Q: What does r2SCAN+rVV10 give for Al2Pb2Te5 (P-3m1, No. 164)?
A: The ΔEf is -0.43 eV per atom.

Task: estimate the r2SCAN meta-GGA result for Na2SbAsF12 (P312, No. 149).
Answer: high-frequency relative permittivity 1.88, wavenumber of the lowest optical phonon at the Γ point 50 1/cm and ω_max(Γ) with LO–TO splitting 743 1/cm

Q: What does HSE06 hybrid DFT give for ScZn2NaO4 (R3m, No. 160)?
A: The theoretical smallest direct gap is 3.52 eV, the ρ_calc is 4.61 g/cm3 and the ΔE vs. competing phases is 10 meV atom⁻¹.

Q: What does r2SCAN+rVV10 give for NiNb4B (P4/mcc, No. 124)?
A: The theoretical band gap Eg is 0.00 eV.